[r²SCAN] Mn substituting for Ni at the Σ5 (210)[001] symmetric tilt grain boundary in CsCl-type NiAl, 2.73 solute atoms per nm²: closest Mn-Ni approach = 2.43 Å, closest Mn-Al approach = 2.54 Å, Δδ_n (normal expansion, relative to clean GB) = 0.13 Å, Mn impurity moment = 3.49 μB